amorphous SiO2 with a methylated surface, used as a model of SiOCH, having 2.8 Si-CH3 and 1.4 OH per square nanometer, reaction O-H* + AsH3 → O-AsH2* + H2, lateral cell area 1.45 nm², under 10 Pa of gas | transition-state theory on r2SCAN+rVV10 (remark: not checked against measurements; one patch of a glass that a learned potential made; the slab may have a lower form) | log10(A_des / s⁻¹) for the gaseous product at 250 °C 12.2 | decadic logarithm of the rate constant for release of the gaseous product from the surface in s⁻¹ at 250 °C 12.6